Simulation summary

Co-Cu-Al compound CoCu3Al2 (R-3m) by PBEsol -> density of states within about 0.2 eV of the Fermi level 0.777 states/eV per atom, spin polarisation near the Fermi level -33.03 %, largest spin moment on one atom 0.793 μB
Al2Ga2GeO8 (C2/m), O-site F (FO) (next to 1 Ga and 2 Ge), 1 out of 16 by r2SCAN -> lattice constant a 11.96 Å, lattice constant b 2.988 Å, lattice constant c 9.402 Å, mean distance from the doped site to its 3 nearest neighbours 2.131 Å, change in volume per atom 2.733 %
ZrZn4P2As2 (P4/mmm) by LDA -> density of states within about 0.4 eV of the Fermi level 0.181 states/eV per atom, shear modulus (Hill average) 38.59 GPa, Young's modulus (Hill average) 101.5 GPa, elastic constant C11 153.2 GPa, elastic constant C12 53.40 GPa, elastic constant C13 56.42 GPa
Pb2RbAsBr2 (11-20) (P-6m2), film thickness 6.4 Å by r2SCAN+rVV10 -> calculated band gap 0.81 eV
magnesium zinc oxide (Mg3ZnO4) (Pm-3m), neutral Mg-site vacancy (VMg), 32-atom host supercell by PBEsol (remark: doubtful) -> net spin moment of the cell 0.444 μB, largest spin moment on one atom 0.032 μB
BiSb3Se2Te2S2 (Cm) by PBE+D4 -> volume 28.3 Å³/atom
Si11C (Cm), neutral O interstitial, 36-atom cell by revPBE -> density of states within about 0.4 eV of the Fermi level 0.074 states/eV per atom
D023 hafnium trialuminide, Hf-site Ta (TaHf), 25% Ta substitution by LDA -> density of states within about 0.4 eV of the Fermi level 0.325 states/eV per atom
AuBr (P42/ncm), sheet, 3 layers by r2SCAN+D3(BJ) -> cleavage energy 0.28 J/m2
Ir-Co-Al compound Ir5CoAl6 (Cmmm), (010) surface, film thickness 6.4 Å by LDA -> density of states within about 0.2 eV of the Fermi level 0.621 states/eV per atom, largest spin moment on one atom 0.004 μB
magnesium cadmium zinc oxide (MgCdZn2O4) (I-42m) by PBEsol -> hole mass (harmonic mean over directions) 0.507 m_e, shear modulus (Hill average) 33.39 GPa, Young's modulus (Hill average) 92.14 GPa, highest zone-centre vibration of the computed cell 545.8 cm⁻¹, energy of mixing from CdZnO2 and MgZnO2 in the P-4m2 structure 0.059 meV/atom, Poisson's ratio (Hill average) 0.380
Mg-Cu-Al compound MgCuAl2, (001)-oriented slab, thickness of about 7 Å, with substitution of the outermost Al by Tl by r2SCAN+D3(BJ) (remark: doubtful) -> density of states within about 0.2 eV of the Fermi level 0.380 states/eV per atom
scandium gallium aluminum nitride (ScGaAl2N4) (P3m1), Al-site Mg (MgAl) (site 1 of 2), 1 out of 8 by PET-OMat-S (machine-learned potential) -> substitution energy 2.39 eV
iron pyrite (FeS2), (001) surface, film thickness 7.9 Å by PBE (remark: doubtful: it includes the strain energy of another functional's geometry) -> surface energy 1.12 J/m2
Al6C3N2 (R-3m) by HSE06 -> calculated gap between filled and empty levels 0.241 eV
ThOSe (thorium oxyselenide) (P4/nmm), Se-site As (AsSe), 1 out of 8 by r2SCAN -> substitution energy 2.62 eV
Mo-Pt-Au compound Mo2Pt3Au3 (P4mm) by PBE -> lattice constant a 3.993 Å, lattice constant c 8.265 Å, density 17.23 g/cm³, mean distance to the nearest neighbour 2.790 Å, mean distance from Mo to its 12 nearest neighbours 2.858 Å
Ag2GeS3 (Cmc2_1) by r2SCAN -> energy of formation -0.30 eV/atom; vs measured: formation enthalpy -198 kJ/mol, or -0.342 eV/atom (298 K, EMF)
tantalum molybdenum nitride (TaMo2N3) (R32) by RPBE -> density of states within about 0.4 eV of the Fermi level 0.522 states/eV per atom, energy of mixing from MoN and TaN in the P-6m2 structure -2.487 meV/atom
cubic aluminum arsenide (110), film thickness 14.1 Å by PBEsol -> ionization energy 5.35 eV; vs measured: AlAs (F-43m): ionisation energy 6 eV
Ti-Co-Al compound TiCo2Al (P4/mmm), Al-site Fe (FeAl), 25% Fe substitution by PBE (remark: doubtful) -> density of states within about 0.4 eV of the Fermi level 0.674 states/eV per atom, spin polarisation near the Fermi level 10.54 %
rutile (titanium dioxide), (100) surface, film thickness 9.2 Å by optB86b-vdW -> electron affinity 5.44 eV; vs measured: TiO2 (rutile, P42/mnm): electron affinity 3.9 eV (approximate)
copper zinc sulfide (CuZnS2) (P-4m2), neutral Zn-on-Cu antisite defect (ZnCu), vs. pure elements, 32 atoms/cell by LDA (remark: doubtful: it includes the strain energy of another functional's geometry) -> defect formation energy -1.30 eV
orthorhombic zirconium ruthenium phosphide, Zr-site Hf (HfZr), 25% Hf substitution by r2SCAN -> lattice constant a 6.430 Å, lattice constant b 3.873 Å, lattice constant c 7.312 Å, mean distance from the doped site to its 11 nearest neighbours 2.849 Å, change in volume per atom -0.553 %
CdLi2SiGe2 (R3m), Li-site Pb (PbLi) (site 2 of 2), 1 out of 8 by PBEsol -> substitution energy 1.89 eV
Na2CdCl4 (Pbam), (010) surface, 11.8 Å film by PBEsol -> mean distance to the nearest neighbour 2.624 Å, distance between the film's outermost nuclei 10.67 Å, shortest distance between two atoms 2.522 Å
Si2GeN4 (Fd-3m) by PBEsol (remark: doubtful) -> energy of mixing from Si3N4 and Ge3N4 in the Fd-3m structure -45.95 meV/atom
Zn2Mg2S3Se (11-20) (P3m1), film thickness 5.9 Å by r2SCANh -> electron affinity 2.75 eV
orthorhombic lanthanum cuprate, O-site N (NO) (6-fold site), 12.5% N substitution by LDA+U -> density of states within about 0.4 eV of the Fermi level 0.252 states/eV per atom
MgBa2B6O12 (R-3), Ba-site K (KBa), 1 out of 4 by PBE -> net spin moment of the cell 0.996 μB, largest spin moment on one atom 0.131 μB
tantalum niobium nitride (TaNb2N3) (P-6m2), neutral N interstitial (N_i), 24-atom host supercell by AM05 (remark: doubtful) -> density of states within about 0.4 eV of the Fermi level 0.210 states/eV per atom
AlBAs2 (11-20) (R3m), film thickness 5.6 Å by r2SCAN (remark: doubtful: it includes the strain energy of another functional's geometry) -> surface energy 0.82 J/m2